Simulation summary

formula; space group; method; net moment [μB/atom]
rhombohedral Bi3Se4; R-3m; r²SCAN; 0.00